Simulation summary

Within r2SCAN, HgTl2PbBr4 in No. 12 ((010) plane strained biaxially by -2.25%) is found to have a maximum distance from Tl to its first-shell neighbors of 3.488 angstrom and an εzz (z normal to the (010) plane) of 2.449 %.

Within r²SCAN+rVV10, Au2Tl2I3Br5 in No. 1 ((001) plane strained biaxially by +3%) is found to have a maximum distance from Tl to its first-shell neighbors of 4.266 angstrom and an εzz (z normal to the (001) plane) of -2.113 %.

Within r2SCAN, Na2LiTlI4 in Cmmm (+0.5% biaxial strain in the (010) plane) is found to have a maximum distance from Tl to its first-shell neighbors of 3.469 angstrom and an εzz (z normal to the (010) plane) of -0.292 %.

Within r2SCAN, CsK2TlCl4 in No. 10 ((001) plane strained biaxially by +0.8%) is found to have a maximum distance from Tl to its first-shell neighbors of 3.298 angstrom and an εzz (z normal to the (001) plane) of -0.949 %.

Within rVV10, Tl2ICl in No. 38 ((001) plane strained biaxially by +0.5%) (remark: doubtful) is found to have a maximum distance from Tl to its first-shell neighbors of 3.823 angstrom.

Within HSE06, Fr2Tl2I3Br in No. 6 ([001] axis strained uniaxially by -2%) is found to have a maximum distance from Tl to its first-shell neighbors of 3.679 angstrom.

Ag3Tl2BiO6 in No. 12 ((100) plane strained biaxially by -0.8%) was studied in HSE06, where its maximum distance from Tl to its first-shell neighbors equals 2.297 angstrom and its εzz (z normal to the (100) plane) equals 1.085 %.